Computed values

Formula & Space group & Case & Theory & Calculated band gap [eV] \\
\hline
CaMg₅Se₆ & C2/m & biaxial ε∥ = +0.5%, (100) plane & PBEsol & 2.1 \\
YScAlN₃ & P3m1 & uniaxial ε_[11̄00] = +2.4%, ε⊥ = 0 & HSE06 & 1.4 \\
YTiNO2 & I212121 & - & TASK & 2.1 \\
CaNiSn & P4/nmm & - & PBEsol+SOC & 0.0 \\
SrBaTi₂N₄ & P4mm & - & DD-RSH-CAM & 2.0 \\
BaHBrCl & Pm & - & r2SCAN+D4 & 5.6 \\
In₄SbAs₅ & Imm2 & - & r2SCAN+SOC & 0.2 \\
KRb₃Tl₂I₆ & C2 & - & r2SCAN+SOC & 3.2 \\
BaZn₂GeSn & I4mm & - & HSE06 & 0.0 \\
Cs₄Mg₂Cd₂AsP₃ & Fmm2 & - & DSH & 1.8 \\
FeMnPt3Ni4 & Imm2 & - & HSE06 & 0.0 \\
Sr₂N₂Cl & C2/c & biaxial ε∥ = -2%, (001) plane & PBEsol & 0.0 \\
CoIn4 & Pm-3m & - & SOGGA & 0.0 \\
MgAg₂TiSe₄ & I4̄ & - & HSE06 & 2.0 \\
HfTe & I4₁md & +4.5% [110]/[001] shear strain & HSE12s & 0.0 \\
Rb₃TeH & Pm3̄m & fixed K₃TeH cell & HSE06 & 3.7 \\